{"compound": "MgMnF4", "space_group": "P2/c", "method": "Boltzmann equation in r2SCAN+U", "remark": "without scattering by spins", "κ_lat anisotropy ratio (max/min) at 300 K from BTE calculations using r2SCAN with a Hubbard U correction": 1.19, "smallest principal value of the lattice thermal conductivity tensor at 300 K from the Boltzmann transport equation with r²SCAN+U [W m-1 K-1]": 5.73, "mean phonon thermal conductivity κ_ph at 300 K calculated using r2SCAN with a Hubbard U correction [W m-1 K-1]": 6.10}
{"compound": "VMgSiO4", "space_group": "Imma, No. 74", "method": "Boltzmann equation in r2SCAN+U", "remark": "without scattering by spins", "κ_lat anisotropy ratio (max/min) at 300 K from BTE calculations using r2SCAN with a Hubbard U correction": 1.38, "smallest principal value of the lattice thermal conductivity tensor at 300 K from the Boltzmann transport equation with r²SCAN+U [W m-1 K-1]": 16.53, "mean phonon thermal conductivity κ_ph at 300 K calculated using r2SCAN with a Hubbard U correction [W m-1 K-1]": 19.5}